Relaxed structures from a DFT study of N on Si's site at the threading edge (a-type) dislocation in SiC (P63mc)

They can include metastable forms and reference structures, such as a clean host or a free molecule. Learned potentials proposed many of the starting structures, and made any amorphous part.

The defect in the dipole's cell (C240NSi239, charge -1), relaxed in r2SCAN:
480
Lattice="13.9724 -16.1839 0.0157 16.7774 16.1839 -0.0009 0 0 10.0766" pbc="T T T"
Si 8.992 -8.578 0.01
Si 7.481 -5.981 0.009
Si 10.5 -5.941 0.007
Si 3.005 -3.276 0.009
Si 8.902 -3.332 0.011
Si 11.854 -3.198 0.008
Si 24.561 -3.037 0.019
Si 21.299 -2.884 0.017
Si 9.953 -0.523 0.006
Si 26.501 -0.403 0.023
Si 29.59 -0.442 0.015
Si 4.05 2.111 0.011
Si 7.655 2.101 0.022
Si 25.47 2.315 0.016
Si 24.183 5.048 0.016
Si 21.185 5.184 0.024
Si 19.651 7.714 0.006
Si 22.724 7.674 0.009
Si 21.198 10.238 0.006
Si 18.17 10.337 0.004
Si 16.806 13.042 0.004
Si 13.737 13.081 0.003
Si 4.803 -0.776 0.078
Si 7.11 -0.802 0.112
Si 19.184 -0.264 0.076
C 22.569 2.431 1.846
C 19.763 2.511 1.845
C 14.845 -13.966 1.901
C 10.425 -11.253 1.892
C 13.495 -11.275 1.899
C 16.629 -11.309 1.908
C 8.989 -8.606 1.889
C 12.034 -8.607 1.894
C 15.115 -8.586 1.9
C 18.234 -8.556 1.905
C 21.331 -8.528 1.907
C 7.478 -6.018 1.881
C 10.497 -5.968 1.89
C 13.526 -5.905 1.895
C 16.615 -5.839 1.898
C 19.759 -5.705 1.909
C 22.885 -5.721 1.907
C 5.953 -3.48 1.853
C 8.901 -3.367 1.887
C 3.018 -3.272 1.891
C 11.847 -3.227 1.896
C 14.88 -3.168 1.895
C 24.608 -3.064 1.914
C 18.008 -3.049 1.899
C 21.358 -2.846 1.899
C 7.286 -0.76 1.94
C 4.671 -0.688 1.928
C 1.834 -0.497 1.878
C 10.026 -0.545 1.885
C 12.96 -0.457 1.887
C 15.954 -0.399 1.886
C 26.544 -0.413 1.912
C 29.592 -0.446 1.902
C 23.501 -0.303 1.86
C 18.888 -0.137 1.887
C 4.109 2.096 1.897
C 7.511 2.061 1.904
C 10.781 2.217 1.891
C 28.516 2.25 1.896
C 13.882 2.297 1.877
C 25.503 2.309 1.887
C 16.848 2.398 1.853
C 5.821 4.821 1.892
C 8.979 4.893 1.899
C 12.104 4.98 1.888
C 15.159 5.037 1.878
C 24.178 5.005 1.892
C 18.168 5.084 1.873
C 21.184 5.108 1.891
C 22.718 7.634 1.884
C 10.465 7.687 1.891
C 13.561 7.704 1.886
C 16.614 7.708 1.883
C 19.652 7.677 1.883
C 21.197 10.206 1.879
C 18.176 10.322 1.886
C 12.049 10.398 1.89
C 15.136 10.375 1.888
C 16.815 13.027 1.891
C 13.76 13.063 1.893
Si 13.209 -14.862 2.53
Si 11.918 -12.163 2.527
Si 15.018 -12.182 2.524
Si 10.496 -9.496 2.527
Si 13.564 -9.493 2.527
Si 16.672 -9.486 2.525
Si 19.79 -9.498 2.524
Si 8.995 -6.87 2.527
Si 5.943 -6.833 2.526
Si 12.028 -6.838 2.526
Si 15.096 -6.78 2.525
Si 18.217 -6.694 2.525
Si 21.321 -6.654 2.528
Si 4.445 -4.259 2.518
Si 7.451 -4.301 2.518
Si 10.418 -4.215 2.523
Si 13.411 -4.117 2.524
Si 16.511 -4.023 2.523
Si 26.122 -3.994 2.539
Si 22.932 -3.863 2.543
Si 19.72 -3.795 2.535
Si 5.971 -1.78 2.513
Si 8.722 -1.619 2.522
Si 3.186 -1.51 2.535
Si 11.568 -1.438 2.52
Si 14.554 -1.375 2.515
Si 24.894 -1.283 2.538
Si 28 -1.346 2.538
Si 17.649 -1.249 2.519
Si 5.723 0.967 2.47
Si 9.295 1.181 2.504
Si 2.371 1.253 2.506
Si 12.447 1.318 2.51
Si 15.48 1.381 2.505
Si 23.936 1.443 2.505
Si 26.925 1.354 2.533
Si 18.388 1.521 2.486
Si 4.212 3.917 2.5
Si 7.424 3.9 2.499
Si 10.597 4.023 2.507
Si 13.686 4.087 2.509
Si 16.7 4.147 2.504
Si 25.645 4.068 2.526
Si 19.691 4.221 2.516
Si 22.64 4.152 2.53
Si 8.927 6.735 2.513
Si 24.222 6.74 2.529
Si 12.032 6.785 2.514
Si 15.098 6.807 2.515
Si 18.131 6.819 2.519
Si 21.179 6.82 2.53
Si 19.662 9.401 2.524
Si 10.466 9.517 2.517
Si 13.578 9.49 2.518
Si 16.636 9.463 2.521
Si 15.249 12.147 2.522
Si 18.263 12.072 2.524
Si 17.06 14.802 2.519
Si 21.756 -0.944 2.588
Si 21.119 1.45 2.572
C 5.955 -1.867 4.33
C 13.25 -14.866 4.43
C 11.936 -12.171 4.423
C 15.033 -12.187 4.425
C 10.502 -9.507 4.418
C 13.571 -9.5 4.423
C 16.676 -9.491 4.428
C 19.792 -9.515 4.433
C 8.996 -6.884 4.411
C 12.026 -6.851 4.418
C 5.941 -6.841 4.407
C 15.091 -6.787 4.425
C 18.215 -6.708 4.432
C 21.324 -6.677 4.436
C 4.439 -4.285 4.391
C 7.453 -4.332 4.395
C 10.415 -4.242 4.408
C 13.392 -4.131 4.419
C 16.496 -4.029 4.428
C 26.139 -3.99 4.442
C 19.727 -3.822 4.44
C 8.754 -1.697 4.404
C 3.227 -1.53 4.411
C 11.537 -1.465 4.416
C 14.531 -1.393 4.413
C 28.028 -1.35 4.434
C 17.646 -1.259 4.411
C 21.802 -1.212 4.403
C 5.656 1.051 4.415
C 9.266 1.178 4.421
C 2.404 1.257 4.418
C 12.392 1.307 4.415
C 26.958 1.349 4.426
C 15.419 1.369 4.408
C 23.951 1.428 4.397
C 18.323 1.563 4.384
C 21.07 1.596 4.399
C 4.213 3.925 4.411
C 7.414 3.872 4.413
C 10.581 4.009 4.412
C 13.663 4.072 4.41
C 16.675 4.148 4.403
C 25.657 4.055 4.418
C 22.651 4.157 4.431
C 19.656 4.276 4.395
C 8.922 6.716 4.417
C 24.225 6.735 4.416
C 12.029 6.77 4.415
C 15.09 6.804 4.41
C 18.116 6.832 4.404
C 21.177 6.823 4.407
C 19.659 9.394 4.403
C 10.479 9.49 4.421
C 13.584 9.487 4.417
C 16.639 9.465 4.409
C 15.27 12.143 4.415
C 18.279 12.065 4.405
C 17.102 14.789 4.416
C 22.965 -3.938 4.451
C 24.89 -1.267 4.46
Si 19.082 -0.1 4.915
Si 14.87 -13.972 5.048
Si 10.431 -11.267 5.046
Si 13.506 -11.283 5.045
Si 16.634 -11.312 5.04
Si 8.989 -8.619 5.046
Si 12.036 -8.617 5.045
Si 15.117 -8.589 5.043
Si 18.235 -8.563 5.043
Si 21.332 -8.538 5.045
Si 7.476 -6.037 5.046
Si 10.493 -5.986 5.045
Si 13.52 -5.912 5.043
Si 16.613 -5.836 5.043
Si 22.903 -5.75 5.047
Si 19.76 -5.714 5.039
Si 5.95 -3.525 5.049
Si 8.895 -3.423 5.05
Si 3.041 -3.286 5.038
Si 11.825 -3.242 5.042
Si 14.861 -3.167 5.039
Si 18.008 -3.027 5.038
Si 21.411 -2.901 5.037
Si 4.787 -0.704 5.003
Si 12.927 -0.473 5.041
Si 15.968 -0.399 5.025
Si 26.548 -0.416 5.05
Si 23.347 -0.287 5.043
Si 7.507 2.02 5.038
Si 4.106 2.111 5.022
Si 10.762 2.208 5.035
Si 28.537 2.238 5.05
Si 13.857 2.276 5.034
Si 25.493 2.283 5.042
Si 16.825 2.379 5.035
Si 22.533 2.38 5.044
Si 19.719 2.541 5.014
Si 5.82 4.811 5.029
Si 8.972 4.871 5.025
Si 12.097 4.964 5.03
Si 15.148 5.024 5.032
Si 24.179 4.988 5.045
Si 18.145 5.091 5.032
Si 21.171 5.092 5.028
Si 22.714 7.623 5.045
Si 10.469 7.669 5.031
Si 13.559 7.697 5.035
Si 16.608 7.708 5.036
Si 19.647 7.669 5.039
Si 21.193 10.192 5.043
Si 18.182 10.316 5.038
Si 12.054 10.399 5.037
Si 15.143 10.374 5.039
Si 16.841 13.021 5.039
Si 13.781 13.065 5.039
Si 24.605 -3.048 5.051
Si 7.267 -1.02 5.097
Si 9.97 -0.563 5.062
Si 1.904 -0.505 5.058
Si 29.634 -0.453 5.056
C 19.143 -0.3 6.832
C 14.858 -13.967 6.943
C 10.429 -11.251 6.933
C 13.498 -11.271 6.935
C 16.625 -11.305 6.936
C 8.99 -8.601 6.928
C 12.034 -8.598 6.932
C 15.114 -8.583 6.937
C 18.234 -8.57 6.942
C 21.334 -8.539 6.945
C 7.481 -6.005 6.92
C 10.489 -5.954 6.928
C 13.52 -5.895 6.934
C 16.616 -5.839 6.94
C 19.752 -5.732 6.942
C 5.951 -3.502 6.91
C 8.87 -3.352 6.917
C 3.035 -3.282 6.908
C 11.818 -3.219 6.927
C 14.87 -3.158 6.932
C 18.016 -3.053 6.939
C 5.128 -0.786 6.877
C 6.773 -0.809 6.89
C 2.023 -0.51 6.94
C 9.817 -0.548 6.94
C 12.899 -0.465 6.928
C 15.979 -0.409 6.913
C 26.531 -0.407 6.939
C 29.651 -0.45 6.944
C 4.105 2.115 6.926
C 7.591 2.092 6.935
C 10.806 2.231 6.931
C 28.531 2.247 6.939
C 13.893 2.293 6.925
C 25.511 2.308 6.93
C 16.891 2.362 6.919
C 19.785 2.547 6.9
C 5.831 4.801 6.93
C 8.998 4.906 6.921
C 12.115 4.988 6.923
C 15.17 5.033 6.92
C 24.171 5.002 6.926
C 18.172 5.099 6.914
C 21.194 5.148 6.901
C 10.469 7.691 6.928
C 13.562 7.716 6.926
C 16.615 7.721 6.921
C 19.65 7.696 6.916
C 22.721 7.658 6.922
C 21.194 10.217 6.916
C 18.179 10.333 6.919
C 12.036 10.428 6.932
C 15.138 10.39 6.927
C 16.837 13.033 6.923
C 13.759 13.08 6.93
C 22.877 -5.723 6.951
C 24.551 -2.984 6.952
C 21.301 -2.875 6.957
C 23.309 -0.126 7.006
C 22.583 2.361 6.99
Si 4.576 -2.495 7.548
Si 19.545 -2.061 7.538
Si 17.391 0.6 7.536
Si 20.29 0.908 7.535
Si 16.518 -13.109 7.569
Si 13.348 -13.049 7.569
Si 11.982 -10.37 7.566
Si 15.079 -10.386 7.565
Si 18.228 -10.424 7.565
Si 8.942 -10.342 7.57
Si 7.482 -7.721 7.568
Si 10.511 -7.714 7.566
Si 13.564 -7.687 7.564
Si 16.662 -7.66 7.563
Si 19.776 -7.597 7.564
Si 22.876 -7.573 7.57
Si 5.953 -5.187 7.567
Si 8.959 -5.099 7.57
Si 11.966 -5.006 7.563
Si 15.026 -4.956 7.562
Si 18.139 -4.868 7.56
Si 21.309 -4.758 7.569
Si 24.462 -4.821 7.572
Si 7.34 -2.547 7.571
Si 10.25 -2.331 7.564
Si 13.267 -2.256 7.559
Si 16.352 -2.193 7.556
Si 26.225 -2.173 7.574
Si 22.984 -2.015 7.588
Si 3.751 0.341 7.567
Si 8.094 0.338 7.585
Si 0.545 0.446 7.562
Si 11.253 0.453 7.565
Si 14.338 0.513 7.557
Si 28.175 0.482 7.573
Si 25.091 0.574 7.576
N 22.269 0.935 7.568
Si 5.841 2.931 7.568
Si 9.134 3.096 7.555
Si 12.294 3.193 7.555
Si 27.064 3.173 7.568
Si 15.341 3.253 7.556
Si 24.106 3.266 7.585
Si 18.281 3.363 7.559
Si 21.193 3.467 7.575
Si 7.391 5.783 7.551
Si 10.526 5.869 7.552
Si 13.619 5.922 7.553
Si 22.709 5.944 7.57
Si 16.652 5.963 7.557
Si 19.665 5.977 7.562
Si 21.187 8.503 7.564
Si 12.013 8.616 7.555
Si 15.097 8.614 7.557
Si 18.143 8.585 7.559
Si 19.724 11.155 7.559
Si 13.624 11.299 7.558
Si 16.698 11.262 7.558
Si 18.416 13.9 7.558
Si 15.365 13.961 7.558
C 22.073 0.88 9.274
C 7.488 -7.701 9.447
C 5.958 -5.154 9.438
C 4.519 -2.481 9.431
C 7.396 -2.505 9.438
C 3.564 0.368 9.436
C 8.286 0.376 9.442
C 11.351 0.475 9.448
C 14.407 0.53 9.447
C 17.485 0.605 9.423
C 20.487 0.863 9.387
C 15.375 3.274 9.436
C 24.106 3.326 9.445
C 18.315 3.38 9.422
C 21.203 3.528 9.427
C 13.632 5.933 9.448
C 16.664 5.974 9.441
C 19.668 6.006 9.44
C 22.717 5.968 9.445
C 21.193 8.519 9.445
C 15.098 8.621 9.45
C 18.14 8.597 9.446
C 19.712 11.163 9.449
C 18.37 13.912 9.449
C 14.43 -15.726 9.462
C 16.491 -13.1 9.473
C 13.317 -13.039 9.464
C 11.972 -10.361 9.459
C 15.069 -10.38 9.466
C 18.228 -10.427 9.472
C 8.945 -10.315 9.452
C 10.517 -7.698 9.455
C 13.565 -7.678 9.461
C 16.663 -7.659 9.466
C 19.774 -7.592 9.472
C 22.876 -7.57 9.474
C 8.976 -5.08 9.452
C 11.98 -4.989 9.459
C 15.039 -4.948 9.46
C 18.146 -4.867 9.464
C 21.309 -4.759 9.476
C 24.469 -4.84 9.472
C 10.296 -2.306 9.454
C 13.309 -2.239 9.457
C 16.387 -2.182 9.459
C 26.201 -2.179 9.475
C 19.575 -2.055 9.473
C 23.01 -2.073 9.479
C 28.122 0.489 9.466
C 25.045 0.561 9.462
C 5.845 2.889 9.465
C 9.163 3.112 9.463
C 12.328 3.212 9.452
C 27.036 3.185 9.454
C 7.391 5.783 9.459
C 10.534 5.88 9.456
C 12.017 8.616 9.453
C 13.613 11.299 9.454
C 16.685 11.272 9.452
C 15.328 13.968 9.453
Si 14.813 -13.962 10.088
Si 13.481 -11.264 10.085
Si 16.611 -11.299 10.086
Si 10.415 -11.24 10.086
Si 12.032 -8.59 10.084
Si 15.112 -8.575 10.083
Si 18.234 -8.562 10.083
Si 21.332 -8.529 10.086
Si 13.532 -5.883 10.082
Si 16.625 -5.828 10.079
Si 19.752 -5.725 10.087
Si 22.872 -5.716 10.088
Si 5.951 -3.438 10.067
Si 14.903 -3.141 10.081
Si 18.04 -3.039 10.082
Si 1.9 -0.499 10.071
Si 12.976 -0.445 10.079
Si 16.048 -0.384 10.079
Si 23.383 -0.293 10.06
Si 10.861 2.244 10.076
Si 13.949 2.306 10.069
Si 28.488 2.254 10.087
Si 16.947 2.369 10.059
Si 19.834 2.544 10.073
Si 22.575 2.545 10.065
Si 5.831 4.802 10.069
Si 9.013 4.92 10.075
Si 12.135 5 10.072
Si 15.191 5.041 10.07
Si 18.192 5.104 10.077
Si 10.473 7.7 10.072
Si 13.569 7.718 10.073
Si 16.62 7.722 10.076
Si 12.038 10.418 10.073
Si 15.131 10.392 10.077

The defect in the dipole's cell (C240NSi239, charge +1), relaxed in r2SCAN:
480
Lattice="13.9724 -16.1839 0.0157 16.7774 16.1839 -0.0009 0 0 10.0766" pbc="T T T"
Si 3 -3.263 0.004
Si 8.907 -3.322 0.008
Si 11.861 -3.2 0.008
Si 9.967 -0.524 0.006
Si 12.996 -0.457 0.007
Si 16.067 -0.414 0.015
Si 26.456 -0.411 0.014
Si 23.282 -0.296 0.044
Si 4.042 2.104 0.01
Si 7.671 2.094 0.024
Si 10.89 2.234 0.005
Si 9.03 4.905 0.003
Si 4.802 -0.769 0.074
Si 7.115 -0.796 0.11
Si 19.218 -0.295 0.057
C 5.955 -3.466 1.848
C 14.816 -13.97 1.899
C 10.412 -11.251 1.89
C 13.481 -11.281 1.898
C 16.622 -11.323 1.908
C 9.005 -8.575 1.88
C 12.034 -8.606 1.892
C 15.113 -8.599 1.901
C 18.232 -8.582 1.907
C 21.337 -8.55 1.91
C 7.487 -5.994 1.875
C 10.508 -5.952 1.886
C 13.533 -5.908 1.896
C 16.617 -5.86 1.9
C 19.748 -5.754 1.91
C 22.872 -5.735 1.91
C 8.911 -3.353 1.884
C 3.01 -3.258 1.886
C 11.863 -3.222 1.895
C 14.899 -3.174 1.897
C 18.024 -3.087 1.898
C 24.556 -3.061 1.899
C 21.293 -2.912 1.912
C 7.296 -0.752 1.937
C 4.669 -0.682 1.924
C 1.813 -0.493 1.875
C 10.056 -0.543 1.887
C 13.022 -0.465 1.895
C 16.082 -0.415 1.907
C 26.44 -0.41 1.906
C 29.544 -0.445 1.899
C 19.253 -0.271 1.942
C 23.232 -0.287 1.935
C 4.1 2.094 1.895
C 7.533 2.06 1.904
C 10.83 2.211 1.896
C 28.461 2.247 1.893
C 13.969 2.281 1.891
C 17.018 2.347 1.881
C 25.395 2.313 1.882
C 19.937 2.583 1.936
C 22.46 2.564 1.936
C 5.827 4.806 1.895
C 9 4.881 1.903
C 12.136 4.967 1.895
C 15.204 5.013 1.888
C 18.173 5.115 1.863
C 24.208 5.067 1.863
C 21.188 5.182 1.867
C 10.473 7.677 1.895
C 13.573 7.694 1.889
C 16.613 7.721 1.88
C 19.646 7.713 1.875
C 22.728 7.674 1.874
C 21.195 10.229 1.873
C 18.166 10.341 1.881
C 12.039 10.397 1.888
C 15.125 10.383 1.884
C 16.795 13.037 1.885
C 13.728 13.069 1.885
Si 13.169 -14.862 2.526
Si 11.902 -12.164 2.524
Si 15.006 -12.19 2.523
Si 10.496 -9.486 2.524
Si 13.559 -9.499 2.526
Si 16.667 -9.506 2.527
Si 19.792 -9.521 2.526
Si 5.948 -6.793 2.52
Si 9.005 -6.841 2.522
Si 12.03 -6.835 2.524
Si 15.092 -6.796 2.526
Si 18.206 -6.736 2.528
Si 21.317 -6.689 2.531
Si 7.457 -4.279 2.515
Si 4.443 -4.236 2.514
Si 10.427 -4.201 2.522
Si 13.417 -4.12 2.525
Si 16.507 -4.051 2.526
Si 26.097 -3.99 2.53
Si 19.692 -3.894 2.534
Si 22.903 -3.886 2.535
Si 5.975 -1.767 2.509
Si 8.737 -1.606 2.521
Si 3.177 -1.498 2.531
Si 11.602 -1.436 2.522
Si 14.621 -1.385 2.525
Si 17.775 -1.302 2.529
Si 24.76 -1.284 2.533
Si 27.937 -1.341 2.529
Si 5.721 0.968 2.47
Si 9.329 1.182 2.507
Si 2.351 1.254 2.505
Si 12.508 1.311 2.517
Si 15.586 1.364 2.519
Si 23.817 1.447 2.536
Si 26.852 1.359 2.523
Si 18.599 1.454 2.53
Si 4.21 3.907 2.501
Si 7.438 3.891 2.501
Si 10.624 4.013 2.513
Si 13.723 4.074 2.518
Si 16.754 4.127 2.517
Si 25.631 4.082 2.52
Si 22.679 4.334 2.522
Si 19.694 4.351 2.521
Si 8.937 6.718 2.517
Si 12.045 6.776 2.518
Si 15.115 6.799 2.519
Si 24.242 6.802 2.518
Si 18.13 6.857 2.517
Si 21.182 6.893 2.517
Si 19.657 9.437 2.519
Si 10.464 9.508 2.517
Si 13.577 9.488 2.517
Si 16.63 9.48 2.518
Si 18.252 12.091 2.519
Si 15.231 12.157 2.516
Si 17.03 14.81 2.514
Si 21.327 -1.068 2.58
N 21.196 2.25 2.636
C 21.196 2.113 3.961
C 5.957 -1.854 4.326
C 13.228 -14.866 4.424
C 11.927 -12.172 4.42
C 15.025 -12.192 4.424
C 10.502 -9.498 4.415
C 13.567 -9.506 4.421
C 16.672 -9.506 4.429
C 19.794 -9.531 4.435
C 9.005 -6.855 4.404
C 5.943 -6.807 4.399
C 12.027 -6.849 4.416
C 15.087 -6.804 4.426
C 18.208 -6.738 4.435
C 21.317 -6.694 4.438
C 4.436 -4.265 4.386
C 7.456 -4.311 4.39
C 10.421 -4.228 4.405
C 13.395 -4.136 4.42
C 16.489 -4.061 4.431
C 26.115 -3.997 4.433
C 19.695 -3.876 4.444
C 22.903 -3.878 4.446
C 8.76 -1.682 4.402
C 3.221 -1.52 4.407
C 11.556 -1.463 4.417
C 14.561 -1.408 4.419
C 27.991 -1.353 4.423
C 17.692 -1.322 4.417
C 24.823 -1.294 4.42
C 5.657 1.053 4.414
C 9.298 1.181 4.423
C 2.392 1.26 4.415
C 12.442 1.3 4.42
C 15.497 1.347 4.415
C 26.93 1.348 4.415
C 18.463 1.442 4.409
C 23.939 1.424 4.408
C 4.214 3.919 4.411
C 7.426 3.866 4.416
C 10.605 4.003 4.417
C 13.695 4.06 4.417
C 16.728 4.108 4.415
C 25.65 4.066 4.416
C 19.677 4.321 4.389
C 22.687 4.301 4.39
C 8.929 6.705 4.42
C 12.036 6.767 4.418
C 15.108 6.786 4.414
C 18.123 6.843 4.402
C 24.243 6.791 4.403
C 21.178 6.873 4.394
C 19.654 9.421 4.396
C 10.462 9.503 4.421
C 13.582 9.479 4.415
C 16.635 9.471 4.406
C 15.254 12.147 4.409
C 18.269 12.08 4.399
C 17.082 14.795 4.41
C 21.377 -1.024 4.468
Si 14.858 -13.974 5.046
Si 10.438 -11.257 5.046
Si 13.502 -11.287 5.044
Si 16.631 -11.325 5.04
Si 9.009 -8.58 5.044
Si 12.04 -8.614 5.044
Si 15.115 -8.605 5.044
Si 18.233 -8.591 5.047
Si 21.334 -8.561 5.048
Si 7.483 -6.011 5.041
Si 10.502 -5.968 5.043
Si 13.521 -5.92 5.044
Si 16.606 -5.87 5.047
Si 19.747 -5.762 5.048
Si 22.875 -5.743 5.05
Si 5.951 -3.509 5.044
Si 8.899 -3.407 5.048
Si 3.036 -3.272 5.033
Si 11.832 -3.24 5.043
Si 14.863 -3.19 5.045
Si 4.784 -0.697 5
Si 12.943 -0.479 5.048
Si 15.98 -0.425 5.044
Si 26.522 -0.417 5.043
Si 23.347 -0.298 5.034
Si 7.522 2.019 5.041
Si 4.104 2.109 5.022
Si 10.791 2.205 5.04
Si 28.524 2.239 5.046
Si 13.9 2.268 5.043
Si 19.731 2.587 4.982
Si 22.666 2.561 4.982
Si 5.825 4.796 5.031
Si 8.986 4.859 5.029
Si 12.114 4.957 5.036
Si 15.175 5.003 5.041
Si 18.149 5.115 5.049
Si 21.185 5.167 5.039
Si 10.468 7.664 5.034
Si 13.567 7.686 5.037
Si 16.609 7.718 5.038
Si 19.645 7.706 5.037
Si 22.724 7.667 5.039
Si 21.192 10.218 5.038
Si 18.175 10.336 5.035
Si 12.049 10.388 5.035
Si 15.137 10.377 5.036
Si 16.829 13.029 5.035
Si 13.763 13.061 5.034
Si 17.995 -3.099 5.052
Si 24.585 -3.069 5.052
Si 21.303 -2.901 5.059
Si 7.267 -1.005 5.094
Si 9.982 -0.559 5.064
Si 1.894 -0.5 5.055
Si 29.616 -0.451 5.051
Si 19.068 -0.254 5.058
Si 16.899 2.331 5.058
Si 25.502 2.296 5.055
Si 24.225 5.069 5.051
C 19.793 2.567 6.843
C 22.614 2.557 6.84
C 14.846 -13.972 6.941
C 13.493 -11.277 6.934
C 16.622 -11.317 6.936
C 10.43 -11.247 6.931
C 9.006 -8.568 6.922
C 12.036 -8.598 6.931
C 15.113 -8.597 6.937
C 18.234 -8.592 6.945
C 21.337 -8.56 6.947
C 7.486 -5.985 6.914
C 10.497 -5.94 6.924
C 13.522 -5.904 6.934
C 16.613 -5.864 6.943
C 19.748 -5.761 6.948
C 22.87 -5.737 6.95
C 5.952 -3.49 6.905
C 3.032 -3.271 6.903
C 8.874 -3.341 6.914
C 11.824 -3.219 6.927
C 14.87 -3.178 6.936
C 18.009 -3.093 6.949
C 5.128 -0.779 6.875
C 6.775 -0.802 6.889
C 2.017 -0.508 6.937
C 9.826 -0.547 6.942
C 12.902 -0.474 6.935
C 29.648 -0.452 6.939
C 15.954 -0.433 6.931
C 26.557 -0.424 6.932
C 18.978 -0.342 6.916
C 23.501 -0.342 6.907
C 4.102 2.111 6.926
C 7.605 2.088 6.937
C 10.831 2.223 6.936
C 28.515 2.243 6.935
C 13.925 2.277 6.934
C 16.925 2.331 6.941
C 25.493 2.3 6.938
C 5.836 4.787 6.932
C 9.012 4.893 6.925
C 12.134 4.976 6.929
C 15.192 5.016 6.928
C 18.177 5.11 6.924
C 24.206 5.069 6.925
C 21.188 5.197 6.897
C 10.475 7.679 6.93
C 13.575 7.699 6.927
C 16.618 7.725 6.921
C 19.647 7.724 6.91
C 22.726 7.69 6.912
C 21.193 10.236 6.91
C 18.175 10.347 6.914
C 12.044 10.397 6.93
C 15.138 10.387 6.923
C 16.831 13.037 6.918
C 13.755 13.067 6.923
C 24.567 -3.064 6.95
C 21.285 -2.881 6.962
Si 4.575 -2.486 7.544
Si 22.329 0.868 7.544
Si 21.205 3.502 7.526
Si 13.338 -13.054 7.567
Si 16.512 -13.118 7.569
Si 11.985 -10.369 7.565
Si 15.077 -10.399 7.565
Si 18.229 -10.445 7.568
Si 8.969 -10.3 7.566
Si 7.494 -7.695 7.561
Si 10.525 -7.694 7.564
Si 13.567 -7.695 7.564
Si 16.661 -7.686 7.566
Si 19.777 -7.63 7.568
Si 5.956 -5.17 7.562
Si 8.966 -5.084 7.566
Si 11.973 -5.003 7.563
Si 15.026 -4.977 7.564
Si 18.133 -4.908 7.566
Si 24.474 -4.867 7.568
Si 21.3 -4.788 7.571
Si 7.342 -2.537 7.568
Si 10.255 -2.327 7.564
Si 13.27 -2.265 7.562
Si 16.344 -2.222 7.564
Si 26.226 -2.198 7.566
Si 19.516 -2.095 7.572
Si 23.036 -2.09 7.573
Si 3.747 0.341 7.566
Si 8.102 0.336 7.586
Si 0.539 0.443 7.559
Si 11.261 0.445 7.57
Si 14.335 0.493 7.567
Si 25.121 0.527 7.567
Si 28.177 0.474 7.568
Si 17.352 0.552 7.575
Si 20.125 0.886 7.55
Si 5.846 2.92 7.57
Si 9.151 3.086 7.559
Si 12.317 3.182 7.562
Si 15.367 3.236 7.568
Si 27.055 3.173 7.57
Si 24.113 3.335 7.552
Si 18.298 3.372 7.553
Si 7.398 5.762 7.555
Si 10.537 5.855 7.556
Si 13.635 5.909 7.558
Si 16.654 5.973 7.561
Si 19.663 6.014 7.558
Si 22.721 5.983 7.559
Si 21.188 8.529 7.557
Si 8.905 8.589 7.555
Si 12.023 8.594 7.555
Si 15.098 8.615 7.556
Si 18.139 8.606 7.555
Si 19.722 11.171 7.555
Si 13.622 11.287 7.554
Si 16.693 11.27 7.554
Si 18.41 13.906 7.553
Si 15.359 13.959 7.552
C 8.952 -10.296 9.443
C 7.495 -7.682 9.44
C 5.96 -5.142 9.433
C 8.984 -5.068 9.448
C 4.518 -2.474 9.427
C 7.401 -2.498 9.434
C 3.554 0.366 9.434
C 8.302 0.373 9.443
C 20.424 0.897 9.43
C 22.038 0.885 9.427
C 24.068 3.336 9.442
C 18.351 3.376 9.442
C 21.208 3.554 9.39
C 16.674 5.978 9.443
C 19.669 6.029 9.432
C 22.723 5.997 9.432
C 21.194 8.538 9.438
C 15.099 8.621 9.448
C 18.137 8.612 9.442
C 19.708 11.174 9.443
C 13.605 11.295 9.45
C 16.677 11.278 9.447
C 18.359 13.915 9.444
C 15.31 13.967 9.447
C 14.409 -15.73 9.459
C 16.478 -13.11 9.473
C 13.294 -13.045 9.463
C 11.967 -10.362 9.458
C 15.064 -10.392 9.467
C 18.228 -10.447 9.474
C 10.525 -7.687 9.451
C 13.568 -7.685 9.461
C 16.665 -7.679 9.468
C 19.776 -7.619 9.475
C 22.879 -7.588 9.476
C 11.99 -4.987 9.457
C 15.045 -4.962 9.463
C 18.148 -4.894 9.468
C 24.461 -4.859 9.469
C 21.301 -4.785 9.479
C 10.307 -2.304 9.453
C 13.323 -2.247 9.459
C 16.398 -2.204 9.465
C 26.178 -2.188 9.466
C 19.576 -2.084 9.48
C 22.983 -2.084 9.478
C 11.375 0.467 9.453
C 14.437 0.511 9.46
C 24.983 0.544 9.468
C 28.087 0.483 9.462
C 17.506 0.572 9.47
C 5.85 2.877 9.467
C 9.188 3.101 9.467
C 12.366 3.198 9.461
C 27.004 3.183 9.456
C 15.424 3.252 9.456
C 7.401 5.764 9.462
C 10.553 5.866 9.461
C 13.656 5.92 9.455
C 12.025 8.603 9.455
Si 14.794 -13.968 10.086
Si 13.472 -11.27 10.085
Si 16.606 -11.314 10.088
Si 10.41 -11.236 10.082
Si 9 -8.557 10.079
Si 12.033 -8.589 10.082
Si 15.109 -8.59 10.084
Si 18.232 -8.589 10.085
Si 21.338 -8.554 10.088
Si 7.487 -5.961 10.08
Si 10.507 -5.931 10.081
Si 13.534 -5.891 10.082
Si 16.622 -5.854 10.082
Si 19.747 -5.764 10.086
Si 22.873 -5.741 10.087
Si 5.952 -3.425 10.063
Si 14.906 -3.16 10.082
Si 18.038 -3.076 10.079
Si 24.542 -3.051 10.081
Si 21.288 -2.926 10.083
Si 1.887 -0.497 10.067
Si 29.564 -0.443 10.087
Si 13.987 2.29 10.081
Si 16.997 2.346 10.077
Si 25.429 2.31 10.078
Si 28.46 2.25 10.084
Si 19.876 2.564 10.08
Si 22.538 2.554 10.08
Si 5.836 4.783 10.072
Si 12.157 4.987 10.078
Si 15.216 5.03 10.078
Si 18.202 5.122 10.065
Si 24.188 5.076 10.066
Si 21.192 5.22 10.069
Si 10.483 7.685 10.074
Si 13.58 7.709 10.075
Si 16.623 7.733 10.074
Si 19.651 7.743 10.076
Si 22.731 7.706 10.076
Si 21.198 10.259 10.076
Si 12.037 10.406 10.071
Si 15.127 10.396 10.073
Si 18.165 10.354 10.076
Si 16.795 13.049 10.075
Si 13.723 13.078 10.07
